Calculations on GeSn6C in R3m with MS0 yield a calculated band gap of 0.00 eV.

With PBEsol, we obtain for Nb4CrMoB4 in #83 (in the Nb4CrCuB4 lattice) a bulk modulus of 316 GPa.

Calculations on NiCo3Ag3Cu in #115 with LDA yield a density of states within about 0.2 eV of the Fermi level of 1.159 states/eV per atom, a spin polarisation near the Fermi level of -72.51 % and a largest spin moment on one atom of 1.641 μB.

With PBEsol, we obtain for Rb2Li2HfTe4 in #12 a volume of 30.4 Å³ per atom.

With SevenNet-l3i5 (machine-learned potential), we obtain for CuAuSn in #139 ((001) in-plane biaxial strain of +2%) an energy relative to the unstrained cell of 3.876 meV/atom and a mean in-plane stress, positive in tension of 1.594 GPa.

With HSE06, we obtain for Zr2Te in #63 (remark: doubtful: it includes the strain energy of another functional's geometry) a formation energy of -0.61 eV per atom.

With LDA, we obtain for RuIrO4 in #31 (remark: doubtful: it includes the strain energy of another functional's geometry) a formation energy of -1.31 eV per atom.

With optPBE-vdW, we obtain for BaIn6Sn2 in #123 a volume of 31.3 Å³ per atom.

Calculations on Na2Hg2AsP in #115 with PBEsol yield a calculated band gap of 0.00 eV.

With HSE06, we obtain for Ba3Mg6Pt3Ag2Au in #42 ((010) in-plane biaxial strain of -3%) a calculated band gap of 0.00 eV.

Calculations on K2MgCl2I2 in #139 (at 1.5 GPa) with PBEsol yield a volume of 29.2 Å³ per atom.

Calculations on Zr2VSSe5 in #156 with rev-vdW-DF2 yield a volume of 22.8 Å³ per atom.

With PBEsol, we obtain for Na4MgSi2Se6 in #5 (ε_[100] = -2%, uniaxial) an energy relative to the unstrained cell of 1.795 meV/atom and a uniaxial stress, positive in tension of -1.119 GPa.

With MS1, we obtain for Sr2AgHgBi2 in #156 ((0001) in-plane biaxial strain of +1.5%) a density of states within about 0.4 eV of the Fermi level of 0.276 states/eV per atom.

Calculations on ScAl6GaN8 in #156 with HSE06 yield a volume of 11.0 Å³ per atom.

Calculations on D019 Ti3Al ((10-10) in-plane biaxial strain of +1.2%) with HSE06 yield a calculated band gap of 0.00 eV. Experiment gives unstrained Ti3Al (P63/mmc) a band gap of 0 eV (metallic, no gap).